Simulation summary

Compound  Symmetry  System  Theory  Remark  Result
clean Ni(111)  -  Si atom (in SiH3; bonded to 3 H, and to 3 Ni of the surface) of the adsorbed product of the step SiH4 → SiH3* + H*, coverage 1.20 per nm²  r2SCAN ΔSCF on r2SCAN+rVV10 geometries  its lab check passed, but had no case like this; the product may have lower forms  Si 2p3/2 binding energy (referenced to the Fermi level, calibrated to one measured line) 99.76 eV
adsorbate-free AlN(10-10)  -  ordered monolayer of the thiol C2H6S (R-SH → RS* + H*, R = ethyl, H* on a surface anion), 2.59 molecules per nm², 2 per cell  optB88-vdW on rev-vdW-DF2 geometries  this kind of calculation missed its lab check; such changes were mostly too negative  surface-dipole contribution to the work function change on coating (vacuum-level step, no band bending) -0.79 eV
N on O's site with added H near the interface of amorphous Al2O3 on amorphous In3GaZn2O8  -  0.1 Å into the amorphous In3GaZn2O8 from interface 1  HSE06 hybrid DFT  one site in one model; one charge is only metastable; the glass itself may hold the carrier; the passivant doesn't stay bonded at the defect; includes a wider rearrangement of the stack; its depth differs with its charge; this method missed its lab check  thermodynamic charge-state transition energy (+4/+3) measured from the valence band top of amorphous In3GaZn2O8 2.85 eV
amorphous HfO2 with 6.7 F per nm²  -  surface Hf atom (bonded to 5 O and F, and to F of the adsorbate; 3.2 Å below the adsorbate-free surface's top heavy atom) beside reacted HF (split into F (on Hf) and H (on O)), coverage 0.84 per nm²  r2SCAN ΔSCF on r2SCAN+rVV10 geometries  its lab check passed, but had no case like this; one small patch, and a learned potential made the glass; the surface is metastable, as it has a lower form; its calibration, in a metal, may not carry over; other products may be lower; less sure for a transition metal in a compound  Hf 4f7/2 BE (vs. E_vac of the adsorbate-free surface, one-point calibration to experiment) 22.39 eV
β-silicon nitride  P6_3/m  B_Si–Hf_Si center, charge 0, spin 1/2, about Cs symmetry, nucleus: Si with 4 N at 1.73 to 1.75 Å, 3.31 Å from the atom with the most spin, mean of 2 alike  PBEsol on HSE06 geometries  the isotropic part lacks core polarization  A_iso(²⁹Si) 3.55 MHz; ²⁹Si dipolar hyperfine coupling T (A∥ = a_iso + 2T) -0.31 MHz
h-BN  P63/mmc  N on B's site, at the measured lattice, charge -1, spin 1/2, about Cs symmetry, nucleus: B with 3 N at 1.43 to 1.44 Å, 2.43 Å from the atom with the most spin, mean of 2 alike  r2SCAN on HSE06 geometries  a lower, rearranged state exists; in a test radical the isotropic part was over 25% off the all-electron value  isotropic hyperfine parameter a for ¹¹B 16.2 MHz; axial part b of the boron-11 hyperfine tensor (where A∥ = a + 2b) 2.11 MHz
OH-terminated α-Al2O3(0001) with a bridging-OH coverage of 15.3 per nm²  -  reaction Cr(CO)6 → Cr(CO)5* + CO (neutral ligand's displacement), 1.37 nm² cell  transition-state theory on r2SCAN+rVV10  not checked against measurements; the saddle may be that of another motion  lg(r/s⁻¹) per free surface site, gas → TS, 1 Torr, 100 °C -14.6; lg(r/s⁻¹) per free surface site, gas → TS, 1 Torr, 200 °C -11.0; lg(r/s⁻¹) per free surface site, gas → TS, 1 Torr, 300 °C -8.7; lg(r/s⁻¹) per free surface site, gas → TS, 1 Torr, 400 °C -7.0; log10 of the rate constant in s⁻¹ from the adsorbed state at 100 °C -8.2; log10 of the rate constant in s⁻¹ from the adsorbed state at 200 °C -3.5
In diffusion along the coincidence interface of Rh(111) with O-terminated α-quartz SiO2(0001)  -  matched at 13:4 surface cells, rotated by 13.9°, SiO2 strained by -1.5% and -1.5%  r2SCAN meta-GGA  this method missed its lab check; an idealized interface; metastable, as the host can rebuild around the defect  segregation energy from the Rh lattice interior, most stable bulk site as reference (negative = stable segregation) -1.15 eV
boron diffusion along the [001]-tilt Σ13 (510) symmetric grain boundary in bcc Mo  -  -  GGA-PBEsol  the same calculation in r2SCAN missed its lab check  excess energy of B on a substitutional site over the most favorable B configuration there 1.84 eV; energy of B in the interstitial position above its ground-state configuration there 0.00 eV
clean (100) facet of the cubic polymorph of TaN (distorted structure)  -  Cl atom (bonded to Mo, and to Ta of the surface; Cl-Mo 2.56 Å, Cl-surface Ta 2.46 Å; one of 2 alike) of intact adsorbed MoOCl4, coverage 0.65 per nm²  RPBE ΔSCF on r2SCAN+rVV10 geometries  its lab check passed, but had no case like this; the thin slab distorts; the surface is metastable, as it has a lower form; partly dissociated, with a bond stretched by over 18%; the slab is probably too thin, so it may be 0.4 eV off; at best metastable, as a reacted form is lower  Cl 2p3/2 binding energy (referenced to the Fermi level, calibrated to one measured line) 198.93 eV
bare diamond(100)-(2×1) with unbuckled dimers  -  etch step XeF2(g) → F (on 1 C) + XeF (on 1 C) (XeF2 breaking its Xe-F bond), 1.01 nm² cell  HSE06-D3(BJ)//r2SCAN+rVV10  its k-points omit Γ, so the gap may be too wide; r2SCAN+rVV10's magnetism here may be an artefact  calculated E_g of the thin slab before reaction, surface states included 2.64 eV; vacuum-aligned HOMO level of the starting slab -6.36 eV; energy of the lowest unoccupied state of the initial slab, referenced to vacuum -3.73 eV; calculated E_gap (thin slab, incl. surface states, TS) 1.65 eV; calculated bandgap of the thin slab with surface states in the adsorbed-product configuration 2.63 eV
OH-terminated α-cristobalite SiO2(101) with 4.9 single Si-OH groups per nm²  -  band of the O-H stretch of hydrogen-bonded OH bonded to Si (one mode per cell) at the reacting site before the step O-Hf(C5H5)2Cl* + H2O → O-Hf(C5H5)2(OH)* + HCl (earlier: HfCp2Cl2 binds at O-H and loses Cl as HCl), 1.6 nm² cell  GGA-PBEsol  -  average length of the stretching bonds 0.989 Å
baddeleyite (zirconia)  -  Hf_Zr–N_O center, charge +2, spin 1/2, on the O site with 3 Zr at a mean 2.09 Å, about C1 symmetry  HSE06 hybrid DFT  -  summed spin population Σρ(Hf) 0.00 electrons; summed spin population Σρ(N) 0.78 electrons; summed spin population Σρ(O) 0.22 electrons; summed spin population Σρ(Zr) 0.01 electrons
dissociation of TiCl4* into TiCl3* and Cl* on the Si-terminated C54 TiSi2(111) surface precovered with 5.9 I atoms/nm²  -  1.36 nm² cell  RPBE//rev-vdW-DF2  the layer has a lower arrangement that the search missed; only an estimate, as no saddle converged; it binds differently on the clean surface  transition-state energy relative to that on the clean surface, both referenced to the gas phase 0.50 eV
Si2Cl6 adsorbed on Si-terminated NiSi2(111) precovered with 15.6 Si per nm²  -  1.15 nm² cell  r2SCAN+rVV10//rev-vdW-DF2  the same calculation in rev-vdW-DF2 missed its lab check on clean surfaces  binding energy to the surface (negative if bound) -0.47 eV; weakening of adsorption relative to the clean surface (positive if weaker) 0.04 eV
strontium and silicon co-doped zinc blende AlN, 8.33 at.% Sr and 8.33 at.% Si on the cation sublattice  -  stress-free, one quasi-random Al40Sr4Si4N48 cell  r2SCAN+rVV10  -  effective coordination number (ECN) of N 3.6; average bond length of N 1.886 Å
β-gallium oxide  C2/m  Sb_Ga, on the Ga site with 6 O neighbours at a mean 2.00 Å, net spin 1 μB at charge +1 and 0 μB at charge 0  HISS + one-dimensional multiphonon theory with HSE06 coupling  one charge is never the lowest (negative U); from an extrapolated curve; near or past the s-wave limit, so it only shows fast capture; such values missed their lab check badly, and real capture can be far faster  direct non-radiative multiphonon capture cross-section for electrons at 300 K, defect initially in charge state +1 3.1e-12 cm²
I-adsorbed Rh(100) (θ = 10.5 I/nm², initially adsorbate-free surface)  -  reaction 1/2 I2(g) → I(surface), 1.15 nm² cell  r2SCAN+rVV10  this method missed its lab check; a rebuilt layer, which a real surface needn't reach; its electronic state is in doubt; r2SCAN+rVV10's magnetism here may be an artefact  average reaction energy from zero to this coverage -1.81 eV; mean energy change of the reaction on going from 7.0 nm⁻² to this coverage -0.63 eV
ordered GeSe0.75S0.25  P-1  P_i, an ordered alloy  r2SCAN+rVV10 with HSE06 band edges  a lower state may be missing; a charge may not be stable; a further charge may be stable  most positive stable charge 3 e; lowest stable net charge -1 e
intact Ga–O bond near the interface of amorphous SiO2 on a β-Ga2O3(-201) substrate  -  0.0 Å into the β-Ga2O3 from interface 1, total charge 0, reaction: Ga-O + HCl → Ga-Cl + H-O  HISS  one path at one site in one model; the bonds that change differ from those named; not checked against measurements  IS energy referenced to the separated reactants, neutral site and gas-phase HCl 0.55 eV; relative energy of the transition state (zero: separated neutral site and HCl gas molecule) 2.04 eV; FS energy referenced to the separated reactants, neutral site and gas-phase HCl 0.31 eV
cubic yttrium oxide  Ia-3  migration of the Pd interstitial, path: the lowest for long-range travel, charge 0  r2SCAN meta-GGA  a rival form or path lies close; it may have changed its form; not checked against measurements  activation energy for migration in the most favorable orientation, (001) biaxial strain of +2% 0.408 eV
AlH2(N(CH3)2) adsorbed on Al/Cu-terminated η2-CuAl(001) (axes b < c < a)  -  -  rev-vdW-DF2  -  ΔZPE of adsorption 0.07 eV; net Bader charge of the adsorbate -0.53 e; work function change upon adsorption at one adsorbate per 1.23 nm² -0.17 eV; highest harmonic vibrational frequency of the adsorbate 3011 cm⁻¹
molybdenum disulfide  -  PKA on the Mo sublattice, 2H polytype, bonded to 6 S, 150-atom cell at 0 K, at r2SCAN+rVV10's lattice, kicked about 3° off [0001], 48° from pointing at a bonded neighbour, on a line that passes 0.2 Å from the S atom 4.7 Å ahead, one trajectory after a recoil of 15.7 eV  r2SCAN meta-GGA  not checked against measurements  excess potential energy ΔE_pot over the pristine lattice at the trajectory's highest-energy snapshot 12.56 eV
amorphous Ga-Zn-O with Ga:Zn = 5:1  -  O atom (bonded to 3 Ga; 3.68 Å from the defect) at an O vacancy with two H 2.7 and 4.2 Å away (charge +2; as one H on metal and a hydroxyl; the missing O was bonded to 3 Ga; the metals nearest to the vacant site are Ga at 2.0 Å, Ga at 2.1 Å, Ga at 2.4 Å, Ga at 2.8 Å and Ga at 3.4 Å)  r2SCAN meta-GGA  such values missed their lab check; a learned potential made the glass  ¹⁷O quadrupole coupling constant (C_Q) 4.76 MHz; quadrupolar asymmetry parameter η_Q 0.59
ordered Mg0.5Zn0.5Se  P-4m2  H_i, an ordered alloy  G0W0@r2SCAN + r2SCAN+rVV10 relaxation energies  a lower state may be missing; the host's gap may be too narrow; not converged with the cell's size; not checked against measurements  transition level (+/-) above E_v 2.06 eV
cubic Sc2O3  Ia-3  F on O's site next to F on O's site, in its lowest form at each charge  r2SCAN meta-GGA  the supercell may bias an open shell's anisotropy; not checked against measurements  (dE_f/dε_∥)_min over orientations, (001) biaxial strain, tension positive, q = -1, E_F = E_VBM -117 meV/%; (dE_f/dε_∥)_max over orientations, (001) biaxial strain, tension positive, q = -1, E_F = E_VBM -61 meV/%; rate of change of the formation energy with uniaxial-stress tensile strain along [110], q = -1, Fermi energy at the valence band edge, lowest value over orientations -73 meV/%; strain coefficient of the formation energy (tension positive) for uniaxial loading along [110] with free lateral relaxation, most positive over orientations, charge -1, Fermi level at E_V -17 meV/%
diffusion of the pair of substitutional Sn and a vacancy on Si sites along the (110) twin boundary in MnP-type NiSi  -  -  RPBE  not checked against measurements  activation energy for migration along [001] 1.88 eV; activation energy for migration along [1-10] 1.88 eV; migration barrier along the easiest direction, referenced to bulk 0.53 eV; migration barrier in the easiest direction minus the bulk's, plus the segregation energy -0.45 eV
InAlP2  P-4m2  Ag on Al's site  HSE06 hybrid DFT  -  most positive stable charge 0.00 e; lowest stable net charge -2 e
the aqueous cleavage of the In-N bond of In(NH2)2(NH3)-NHIn(NH2)2(NH3) (a cluster model of InN) by OH⁻  -  3 further explicit waters, etchant at 1 mol/L, hydrolysis  ωB97M-V/SMD//B3LYP-D4  this method missed its lab check; includes the metal's uptake of water; the metal may hold too few waters; forms with a further bridge, which can be much lower, were left out  Gibbs free energy of association of the separated reactants into the reactant complex at 25 °C -116.9 kJ mol⁻¹; ΔG_TS relative to the free reactants for In–N bond scission at 25 °C -72.5 kJ mol⁻¹; ΔG of the product complex vs. separated reactants (25 °C) -101.8 kJ mol⁻¹
wurtzite zinc oxide  P6_3mc  N_O, neutral, 1 unpaired electron, 1e20 defects/cm³  PBEsol (partly with r2SCAN force constants) + T-matrix and Boltzmann transport  the same calculation in r2SCAN missed its lab check; leaves out scattering by the defect's spin or reorientation; the change in the bonds probably reaches beyond the atoms calculated; sensitive to a small gap between the defect's levels  average phonon-defect scattering rate at 1.5 THz 1.2 ns⁻¹; average phonon-defect scattering rate at 2 THz 3.9 ns⁻¹; average phonon-defect scattering rate at 3 THz 19 ns⁻¹; average phonon-defect scattering rate at 4 THz 16 ns⁻¹
O vacancy near an interface of the HfO2/SiO2/Si(110) stack  -  1.2 Å into the amorphous SiO2 from interface 1, the upper (110) face of Si against SiO2, at a site bonded to 2 Si  HSE06 hybrid DFT  one site in one model; one charge is only metastable; the defect moves or rebonds away from this site; this method missed its lab check  thermodynamic transition level ε(+2/0) relative to the Si valence band maximum -0.43 eV; separation of the Si conduction-band bottom from the +2/0 charge-state transition level, E_CBM − ε 1.55 eV; thermodynamic charge-state transition energy (+2/0) measured from the valence band top of amorphous SiO2 3.15 eV; CTL (+2/0) depth below the a-SiO2 CBM 4.32 eV; thermodynamic charge-state transition energy (+2/0) measured from the valence band top of amorphous HfO2 2.43 eV; CTL (+2/0) depth below the a-HfO2 CBM 3.13 eV
adsorbate-free AlSb(110)  -  reaction Sb(CH3)3(g) → Sb(CH3)2* + CH3* (dissociative adsorption; Sb(CH3)2 goes to the Sb atom and CH3 to the Al atom) at two bonded surface atoms (bare Al and bare Sb), 1.61 nm² cell  rev-vdW-DF2//r2SCAN+rVV10  not checked against measurements  adsorption energy before reaction, E(adsorbed) − E(separated) -1.01 eV; energy of reaction, from isolated reactants to product -1.49 eV